Computed values

PbHgMo4 in C2/m by GGA-PBEsol -> cell parameter a 10.01 angstrom, lattice parameter b 3.317 angstrom, lattice parameter c 6.599 angstrom, ρ 12.70 g/cc, avg. NN distance rNN 2.733 angstrom, β angle of the conventional unit cell 109.2 deg
B4P2AsSb in Pmm2 by GLLB-SC -> calculated energy gap 1.03 eV